Computed values

According to LDA, the (11-20) surface of CsNiBr3 (space group P63/mmc) (7.4 Å film) has an E_vac − E_CBM of 4.49 eV.
According to r²SCAN, a (001) film of CaMgF4 (about 8 Å thick (on the ordered crystal's own axes), with H for the outermost F) has an E_vac − E_CBM of 0.62 eV.
According to LDA, the (0 0 1) surface of PbO₂ (plumbic oxide) (space group Pnma, orthorhombic) (11.3 Å film) has an E_vac − E_CBM of 7.68 eV.
At the PBEsol level, the Cs₂NaTiCl₆ (1 1 0) surface (space group Fm3̄m, cubic) (7.3 Å film) shows an E_vac − E_CBM of 3.72 eV.
At the PBE0@PBE level, an isolated sheet of In₄Se₃S (remark: doubtful) shows an E_vac − E_CBM of 3.83 eV.
According to HSE03, the (101) surface of LiBiF4 (space group I41/a) (4.8 Å film) has an E_vac − E_CBM of 1.72 eV.
At the HSE06 level, the Ga₅AlP₄As₂ (0 1 0) surface (space group Cm, monoclinic) (5.8 Å film) shows an E_vac − E_CBM of 4.81 eV.
According to r²SCAN, the KAg₂VO₄ (1 0 0) surface (space group I4̄2m, tetragonal) (11.6 Å film) has an E_vac − E_CBM of 4.06 eV.